First-principles data

Ag2Cu2Nb3 [Fmmm, no. 69] by DFT-r2SCAN => volume 16.1 Å³ per atom
Cl14Co14RbSi14Y21 [P-3, no. 147] by r2SCAN+rVV10 => density 4.10 g/cm³, energy above competing phases 52 meV/atom, cohesive energy 5.12 eV/atom, states at Fermi level 0.54 per eV per atom
Rh3Se8 [R-3, no. 148] by DFT-r2SCAN => net moment 0.00 μB per atom
Ni3Pt2Rh [P2/m, no. 10] by DFT-r2SCAN => shear modulus 99 GPa, Young's modulus 260 GPa
Al4O3 [Pmc21, no. 26] by r2SCAN+rVV10 => net moment 0.00 μB per atom
Ba3PtS3Se3Zr [Cc, no. 9], point defect K_Ba by the study of a defect (r2SCAN, against HSE06's band edges, with one trapped carrier's self-interaction removed) => defect's formation energy in mid-gap, under the growth that favours it 0.05 eV
GaAl5O9 [Cc] by DFT-r2SCAN => bulk modulus 253 GPa
Ba3Ge4Se [P63mc, no. 186] by DFT-r2SCAN => energy of formation -0.93 eV per atom
AgC2InO6 [R-3, no. 148] by r2SCAN+rVV10 => net moment 0.00 μB per atom
K2SnTe5 [I4/mcm, no. 140] by r2SCAN+rVV10 => bulk modulus 21 GPa
Ca3O12Sc2Si3 garnet by an estimate of Ce³⁺'s light (r2SCAN+U ΔSCF and a learned potential's force constants) => estimated Stokes shift of Ce³⁺ 0.31 eV, estimated width of each of Ce³⁺'s two emission bands at 300 K 237 meV
Mg3O8V2 [P4332, no. 212] by DFT-HSE06 => volume 11.0 Å³ per atom
BCLi [P63/mmc, no. 194], gap: HSE06, wavelength: 589, thickness: 500 by r2SCAN with independent particles and HSE06's gap, where absorption reaches 1 per μm (remark: by direct transitions alone, 0.33 eV above the indirect gap) => photon energy at which absorption reaches 1 per μm 1.94 eV
O2Se [Pbca, no. 61] by r2SCAN+rVV10 => bulk modulus 28 GPa
(2 0 -1) Au4IrPd11Sb4Sn12 surface [Cm, no. 8] by DFT-r2SCAN => surface energy 0.87 J/m²
CI2Zr2 [P-3m1, no. 164] by r2SCAN+rVV10 => net moment 0.00 μB per atom